We ran LAK ΔSCF on r2SCAN geometries on an O atom (of a hydroxyl; neighbours Ga at 1.86 Å (which has 4 O), Zn at 1.95 Å (2 O); H at 0.993 Å; 0.99 Å from the defect) at interstitial H (charge -1; as a hydroxyl; nearest metals Ga at 2.4 Å, Zn at 2.5 Å, Ga at 2.5 Å, Zn at 2.7 Å and Zn at 2.8 Å) in a-InGaZnO<sub>4</sub> (cooling rate 3 K/ps) (remark: a learned potential made the glass; it may ionize in a larger cell; metals trap two of the electrons, and in HSE06 such forms are almost never as stable as charge +1; includes a lasting rearrangement of the glass; without the cell's charged background, about 0.2 eV higher per unit of positive charge) and found that its core-electron binding energy shift ΔCEBE of O 1s from the O mean in the defect-free film is 0.70 eV.
We ran rev-vdW-DF2//r2SCAN+rVV10 on the reaction Hf* + 4 F* → Hf vacancy + HfF4(g) at a top Hf atom (originally bonded to already come out onto the surface, 6.3 Å from its site, and has 6 F) on F-terminated m-HfO<sub>2</sub>(-111) (18.3 F nm⁻²) (in a rebuilt form of the surface, 1.31 nm² cell) (remark: not checked against measurements; the surface has many rebuilt forms, and lower ones may exist; the surface is metastable, as it has a lower form) and found that its desorption energy of the etching product is 2.25 eV.
We ran harmonic transition-state theory on r2SCAN+rVV10//rev-vdW-DF2 on the reaction of adsorbed H<sub>2</sub>O with adsorbed O to form 2 adsorbed OH on silicon-terminated NbSi<sub>2</sub>(10-12) (remark: the same calculation in rev-vdW-DF2 missed its lab check on barriers) and found that its common logarithm of the rate constant of the back reaction in s⁻¹ per site, at 300 °C and unit coverages is 5.4.
When the band of the O-H stretch of OH bonded to two Hf (the 3rd highest in wavenumber of 3 such; one mode per cell) on a-HfO<sub>2</sub> (6.7 OH/nm²) (1.2 nm² cell) is calculated with rev-vdW-DF2 (remark: not checked against measurements; one small patch, and a learned potential made the glass), the IR intensity per cell with the field normal to the surface is 4.3 km/mol.
We ran r2SCAN-D4//ωB97X-D3(BJ) on the gas-phase dissociative electron attachment e⁻ + RuCp(allyl)(CO) → RuCp(CO)⁻ + allyl (remark: not checked against measurements) and found that its thermochemical threshold E<sub>th</sub>(0 K) is 2.11 eV.
We ran PBEsol on the band of the bend of OH bonded to two Sn (the lower in wavenumber of 2 such; 6 modes per cell) on hydroxylated rutile SnO2(110), with 4.7 terminal OH and 4.7 bridging OH per nm² (1.3 nm² cell) (remark: not checked against measurements) and found that its IR intensity per cell with the field normal to the surface is 73 km/mol.
When the reaction Si* + F* + Si(CH3)3(OCH3)(g) → Si(OCH3)* + SiF(CH3)3(g) at a top Si atom (originally bonded to 3 O and 1 F) on a-SiO<sub>2</sub> with 4.1 F/nm² (1.45 nm² cell) is calculated with RPBE//r2SCAN+rVV10 (remark: not checked against measurements; one patch of a glass that a learned potential made), the reaction energy of ligand uptake is -0.21 eV.
When [Cu(H<sub>2</sub>O)<sub>6</sub>]²⁺ + C<sub>2</sub>H<sub>2</sub>O<sub>2</sub>S²⁻ = [Cu(C<sub>2</sub>H<sub>2</sub>O<sub>2</sub>S)(H<sub>2</sub>O)<sub>3</sub>] + 3 H<sub>2</sub>O (aqueous) (ligand, in any protonation state: thioglycolate) is calculated with r2SCAN-D4/SMD//B3LYP-D4 with no outer waters (remark: the same calculation in ωB97M-V/SMD missed its lab check; the method's mean absolute error on like measurements is 8.8 log units), the log10 K<sub>assoc</sub> at T = 25 °C is 36.3.
We ran RPBE//rev-vdW-DF2 on O2 adsorbed on Cu(111) (remark: the same calculation in rev-vdW-DF2 missed its lab check) and found that its E<sub>ad</sub> (negative = bound) is -0.18 eV and its formation energy (reference species: H<sub>2</sub>O(g), H<sub>2</sub>(g)) is 4.54 eV.
When an In atom (bonded to 5 O at 2.07 to 2.19 Å) in non-crystalline In–Ga–Zn oxide with [In]:[Ga]:[Zn] = 1:2:1 (defect-free, quenched sample 2) is calculated with LAK on r2SCAN geometries (remark: such values missed their lab check, which had only other elements; a learned potential made the glass), the ¹¹⁵In NMR quadrupolar coupling parameter C_Q is -217 MHz.
We ran r2SCAN on w-Al<sub>0.75</sub>Sc<sub>0.25</sub>N:La with La at 16.7% of cation sites ((0001) film at +1% biaxial strain, one quasi-random Al28Sc12La8N48 cell, lowest unconstrained path found for polarization reversal in 48 formula units) (remark: not checked against measurements) and found that its ferroelectric switching barrier is 23.0 meV per formula unit.
We ran a collision-limit estimate on CCSD(T)//PBE0-D3(BJ) on the gas-phase reaction Cr(CO)5(PH3) → Cr(CO)5 + PH3 (remark: not checked against measurements; the program warned about an electronic state) and found that its maximum possible log10 k∞ at 200 °C, k∞ in s⁻¹ is 1.1, its maximum possible log10 k∞ at 300 °C, k∞ in s⁻¹ is 4.1 and its maximum possible log10 k∞ at 400 °C, k∞ in s⁻¹ is 6.2.
We ran RPBE on interstitial C at the asymmetric 48.9° grain boundary (1 -4 0)/(-10 -2 7) (Σ51) in bcc Mo (site ranked 90 of 123 from the most stable by a learned potential, 0.81 solute atoms per nm²) (remark: not checked against measurements) and found that its E<sub>seg</sub> relative to the most stable site in bulk Mo (negative if bound) is -0.38 eV.
When bromine-exchanged hydroxylated α-Al<sub>2</sub>O<sub>3</sub>(0001) (15.3 bridging OH nm⁻², 0.7 nm⁻² of them replaced by Br) (1.37 nm² cell) is calculated with RPBE//r2SCAN+rVV10, the E<sub>vac</sub>(modified) − E<sub>vac</sub>(unmodified), each relative to the potential deep in the slab is 1.00 eV.
We ran DD-PBE0 on HSE06 geometries on Cr<sub>i</sub>-Al<sub>Si</sub> in Si-I (charge +1, spin 2, about Cs symmetry, nucleus: Si with 4 Si at 2.33 to 2.42 Å and 1 Cr at 2.53 Å, 2.53 Å from the atom with the most spin, mean of 2 alike) (remark: the isotropic part lacks core polarization) and found that its isotropic hyperfine constant a(²⁹Si) is 7.16 MHz and its ²⁹Si anisotropic HFCC A<sub>aniso</sub> (A∥ = A<sub>iso</sub> + 2A_aniso) is 1.03 MHz.
We ran rev-vdW-DF2 on the conversion of TaNF<sub>4</sub>* + H* to TaNF<sub>3</sub>* + HF* on the N termination of ε-TaN(10-11) (remark: this method missed its lab check; a lower path, on which other bonds change too, may exist; a much lower path may exist; a reactant or product has no intact minimum) and found that its barrier height from the separately adsorbed reactants is 2.47 eV.
We ran r2SCAN-D4//ωB97X-D3(BJ) on dissociative electron attachment to gas-phase AlCl2(NH2) producing AlCl2⁻ and NH2 (remark: not checked against measurements) and found that its thermochemical threshold E<sub>th</sub>(0 K) is 2.24 eV.
We ran DD-RSH-CAM on the Zr<sub>B</sub> defect in hexagonal BN (remark: less sure for a partly filled d or f shell; this method missed its lab check) and found that its E(1+/0) - E<sub>VBM</sub> is 4.41 eV, its E<sub>CBM</sub> - E(1+/0) is 2.32 eV, its E(0/1-) - E<sub>VBM</sub> is 5.30 eV, its E<sub>CBM</sub> - E(0/1-) is 1.43 eV, its E(1-/2-) - E<sub>VBM</sub> is 6.40 eV and its E<sub>CBM</sub> - E(1-/2-) is 0.33 eV.
We ran harmonic transition-state theory on optB88-vdW//rev-vdW-DF2 on C<sub>2</sub>H<sub>4</sub>* → 2 CH<sub>2</sub>* on Al/Sc-terminated Al<sub>3</sub>Sc(111) (remark: the same calculation in rev-vdW-DF2 missed its lab check on barriers) and found that its log10 k<sub>fwd</sub> (s⁻¹) at 200 °C is 0.5, its log10 k<sub>fwd</sub> (s⁻¹) at 300 °C is 2.9, its log10 k<sub>fwd</sub> (s⁻¹) at 400 °C is 4.5, its common logarithm of the rate constant of the back reaction in s⁻¹ per site, at 300 °C and unit coverages is -3.1 and its log10 of the reactive sticking probability at 300 °C is -5.6.
We ran r2SCAN-D4//ωB97X-D3(BJ) on gaseous SeOF3 (name: trifluorooxoselenium) (remark: not checked against measurements) and found that its first vertical ionization energy is 12.05 eV, its adiabatic ionization potential is 10.42 eV, its vertical first electron affinity is 3.71 eV and its vertical detachment energy (VDE) of the anion is 5.30 eV.
When a gain peak (mostly the N-H stretch of NH bonded to N and two Ru) in the infrared difference spectrum (after less before, reacting groups only, field normal to the surface, 20 cm-1 line width) of the step N2H4 → NHNH2* + H* (N2H4 dissociates at a bond to H) on uncovered (0001) face of ruthenium (1.0 nm² cell) is calculated with r2SCAN+rVV10 (remark: such values missed their lab check in r2SCAN+rVV10; the product may have lower forms), the ω<sub>harm</sub> is 3402 cm-1.
We ran LAK on r2SCAN geometries on an O atom (bonded to 3 In; 2.76 Å from the defect) at interstitial H (charge -1; as a hydroxyl; nearest metals In at 2.6 Å, Zn at 2.6 Å, In at 2.6 Å, In at 2.6 Å and Zn at 2.7 Å) in non-crystalline In–Ga–Zn oxide with [In]:[Ga]:[Zn] = 2:1:1 (remark: such values missed their lab check; a learned potential made the glass; it may ionize in a larger cell; metals trap two of the electrons, and in HSE06 such forms are almost never as stable as charge +1) and found that its C_Q (e²qQ/h) of ¹⁷O is 5.60 MHz.
We ran ωB97X-D3(BJ) on the reactant complex of the gas-phase abstraction Ta((CH3)3CN)(N(CH3)2)3 + H → Ta(CH3C(CH2)(CH3)N)(N(CH3)2)3 + H2 (doublet) and found that its r(C–H) of the scissile bond is 1.10 Å, its Mayer bond order of the C–H bond broken in the reaction is 0.97, its hydrogen–hydrogen distance for the bond formed by the reaction is 4.33 Å and its bond order (Mayer) of the H-H bond created by the reaction is 0.00.
When gaseous V(NMe2) (name: (dimethylamido)vanadium) is calculated with B2GP-PLYP-D3(BJ)//ωB97X-D3(BJ) (remark: not checked against measurements), the first vertical ionization energy is 6.15 eV, the adiabatic ionization potential is 6.05 eV, the vertical first electron affinity is 0.51 eV, the AEA is 0.57 eV and the vertical detachment energy (VDE) of the anion is 0.59 eV.